SiO₂-on-GaN heterostructure with (11̄00) substrate orientation, Ga atom (bonded to 3 N at 2.00 to 2.01 Å; 0.0 Å from the defect's centre; 0.7 Å into the GaN from the interface) at a Ga dangling bond (backed by three N) (charge 0; spin moment 1 μB; 0.7 Å into the GaN from the interface) in a stack | HSE (remark: one small model of the interface) | q_IAO(Ga) in the ground state: 0.59 e